Simulation summary

Calculations on HgZn2SeTe2 [Imm2] with PET-MAD-S 1.6+D3(BJ) (machine-learned potential) yield a formation energy of -0.48 eV/atom. Calculations on CaCoPtO6 [P312] with r²SCAN yield a lowest optical phonon at the zone centre (negative if imaginary) of 154.0 cm⁻¹. With MACE-MPA-0 (machine-learned potential), we obtain for tetragonal NaIn3P2Se2 [P-4m2, tetragonal] a lowest optical phonon at the zone centre (negative if imaginary) of 36.58 cm⁻¹. With r²SCAN, we obtain for cubic CdS [F-43m, cubic] (ε_[001] = +2%, uniaxial) an energy relative to the unstrained cell of 0.870 meV/atom and a uniaxial stress, positive in tension of 0.568 GPa. Calculations on orthorhombic Zr2PtPd [Cmmm, orthorhombic] (lattice fixed to that of Ti2PtPd) with GGA-PBEsol yield an electron-phonon coupling constant λ of 0.461 and an electrons' mean free path at 300 K of 7.369 nm. Calculations on rhombohedral RbK4AgSb2 [R-3m, rhombohedral] with SevenNet-0+D3(BJ) (machine-learned potential) yield a bulk modulus of 17 GPa. With mBEEF, we obtain for In2AlAs2Sb [I-4m2] (at 6 GPa) a volume of 26.0 Å³/atom. Calculations on tetragonal YRuPdSi2 [I-4m2, tetragonal] with PET-OMat-S (machine-learned potential) yield a bulk modulus of 143 GPa.